Calculated properties

tetragonal RhLa$_{2}$CaSr (P4/mmm) / PBEsol (remark: without LO-TO splitting) / highest zone-center phonon frequency: 192 cm-1
cubic Au$_{2}$As (Fm$\bar{3}$m) / PBEsol (remark: without LO-TO splitting) / highest zone-center phonon frequency: 122 cm-1